| compound | symmetry | system | functional | fill factor of the top cell [%] |
|---|---|---|---|---|
| cubic Ga4As3P | No. 215 | thickness: 1500, lifetime: 10 | a simulation of the tandem cell | 88 |